Calculations on CrMoN2 (R-3m) (on the lattice of TiMoN2) with AM05 yield a total magnetic moment per atom of 0.68 μ_B/atom. Calculations on As2CoO7Rb2 (P-421m) with PBE+U yield a total magnetic moment per atom of 0.00 μ_B/atom. With PBE, we obtain for CrO4V (Cmmm) (ε_[001] = -3%, uniaxial) a total magnetic moment per atom of 0.50 μ_B/atom. With PBE+U, we obtain for GdOs4Sn6 (I-42m) a total magnetic moment per atom of 0.00 μ_B/atom. With PBE+U, we obtain for CoF6LiNi (P42nm) a total magnetic moment per atom of 0.00 μ_B/atom. With LDA, we obtain for Fe2MgO4 (Fd-3m) (in the MnFe2O4 lattice) a total magnetic moment per atom of 1.37 μ_B/atom. Experiment gives unstrained Fe2MgO4 (spinel, Fd-3m) a saturation moment per atom of 0.157 μB (extrapolated to 0 K). With AM05, we obtain for Ta2NbCrV2C4 (Pm) (on the lattice of Ta2HfNbV2C4) a total magnetic moment per atom of 0.00 μ_B/atom. Calculations on FeNi3Pt4 (P4mm) with r2SCAN yield a total magnetic moment per atom of 0.88 μ_B/atom. With PBE+U, we obtain for GdNbO4 (C2/c) a total magnetic moment per atom of 1.17 μ_B/atom. Calculations on AgCoO2 (P4/mmm) with PBE (remark: not the ground state) yield a total magnetic moment per atom of 0.78 μ_B/atom. With PBEsol, we obtain for INNaTi (R3m) a total magnetic moment per atom of 0.22 μ_B/atom. With r2SCAN, we obtain for CoNi2Ru3Si3 (I-4m2) a total magnetic moment per atom of 0.45 μ_B/atom.